Sr2MgH6 (P-3m1), (10-10) surface plane, t_film = 18.7 Å
functional: DFT-PBE
remark: doubtful: it includes the strain energy of another functional's geometry
γ_surf: 0.7 J/m^2

Cs2HgO2 (I4/mmm), (110) surface plane, t_film = 6.4 Å
functional: DFT-PBE
γ_surf: 0.1 J/m^2

rock-salt sodium bromide, (110) surface plane, t_film = 4.2 Å
functional: DFT (LDA)
γ_surf: 0.3 J/m^2
experiment: NaBr (Fm-3m): surface energy 0.178 J/m² ((001) face, extrapolated to 0 K, cleavage or contact angle)

GeSnSSe (R3m), (11-20) surface plane, t_film = 6.0 Å
functional: DFT (LDA)
remark: doubtful: it includes the strain energy of another functional's geometry
γ_surf: 0.6 J/m^2

Al5PAs4 (Cm), (010) surface, 8.0 Å film
functional: PBEsol+D3
remark: doubtful: it includes the strain energy of another functional's geometry
γ_surf: 1.0 J/m^2

Ga3AlAs4 (R3m), (11-20) surface, 6.0 Å film
functional: PET-OMAD-S (machine-learned potential)
γ_surf: 0.7 J/m^2

In3P2Sb (Imm2), (100) surface plane, t_film = 8.6 Å
functional: RPBE+D3
remark: doubtful: it includes the strain energy of another functional's geometry
γ_surf: 0.6 J/m^2

Pb3S2Se (P-3m1), (10-10) surface plane, t_film = 14.6 Å
functional: TPSS
remark: doubtful: it includes the strain energy of another functional's geometry
γ_surf: 0.4 J/m^2